gaseous Ir(OH), name: hydroxoiridium
functional: binary-encounter-Bethe (BEB) theory on Hartree-Fock orbitals with an ωB97M-V threshold
remark: not checked against measurements; its ionization threshold is unsure
electron-impact total ionization cross section (TICS) at 10 eV: 0.239 Å²
electron-impact total ionization cross section (TICS) at 12 eV: 0.821 Å²

gaseous Zr(OMe)4(CO), name: carbonyltetramethoxozirconium
functional: binary-encounter-Bethe (BEB) theory on G0W0 levels//ωB97X-D3(BJ)
remark: not checked against measurements
electron-impact total ionization cross section (TICS) at 10 eV: 0.0364 Å²
electron-impact total ionization cross section (TICS) at 12 eV: 1.17 Å²
electron-impact total ionization cross section (TICS) at 15 eV: 3.32 Å²
electron-impact total ionization cross section (TICS) at 20 eV: 9.00 Å²
electron-impact total ionization cross section (TICS) at 30 eV: 17.5 Å²
electron-impact total ionization cross section (TICS) at 50 eV: 25.1 Å²

gaseous SbH2(SiH3), name: dihydrido(silyl)antimony
functional: binary-encounter-Bethe (BEB) theory on G0W0 levels//ωB97X-D3(BJ)
remark: not checked against measurements
electron-impact total ionization cross section (TICS) at 10 eV: 0.169 Å²
electron-impact total ionization cross section (TICS) at 12 eV: 0.875 Å²
electron-impact total ionization cross section (TICS) at 15 eV: 2.80 Å²
electron-impact total ionization cross section (TICS) at 20 eV: 5.68 Å²
electron-impact total ionization cross section (TICS) at 30 eV: 9.09 Å²
electron-impact total ionization cross section (TICS) at 50 eV: 10.8 Å²

gaseous CuCl(py), name: chloro(pyridine)copper
functional: binary-encounter-Bethe (BEB) theory on G0W0 levels//ωB97X-D3(BJ)
remark: not checked against measurements
electron-impact total ionization cross section (TICS) at 10 eV: 0.321 Å²
electron-impact total ionization cross section (TICS) at 12 eV: 1.23 Å²
electron-impact total ionization cross section (TICS) at 15 eV: 3.07 Å²
electron-impact total ionization cross section (TICS) at 20 eV: 6.53 Å²
electron-impact total ionization cross section (TICS) at 30 eV: 12.2 Å²
electron-impact total ionization cross section (TICS) at 50 eV: 17.5 Å²